{"formula": "Mo3VNb", "sg": "#63", "case": "(010)-oriented surface, thickness t = 15.6 Å", "xc": "r2SCAN+rVV10", "electron work function [eV]": 3.88}